Simulation summary

* otherwise H-covered Si(001)-2×1, reaction GeH3C4H9(g) → GeH2C4H9* + H* (dissociative adsorption) at the two atoms of one dimer (bare Si and bare Si), 2.36 nm² cell: HSE06-D3(BJ)//r2SCAN+rVV10 (remark: its k-points omit Γ, so the gap may be too wide) calculated gap of the thin slab with its surface states (before the step) 1.56 eV, highest occupied level of the slab (before the step, relative to vacuum) -5.34 eV, lowest unoccupied level of the slab (before the step, relative to vacuum) -3.78 eV, calculated gap of the thin slab with its surface states (at the transition state) 1.94 eV, calculated gap of the thin slab with its surface states (with the products adsorbed) 2.41 eV